{"compound": "ScZrP2", "space_group": "P4/mmm", "method": "PET-OMAD-S (machine-learned potential)", "formation enthalpy [eV per atom]": -1.5}
{"compound": "Ca-Zn-Bi compound Ca2Zn2Bi3", "space_group": "P-1", "system": "neutral Bi vacancy (next to 3 Ca and 4 Zn), 28-atom cell, from the pure elements", "method": "PBEsol", "E_form [eV]": 1.3}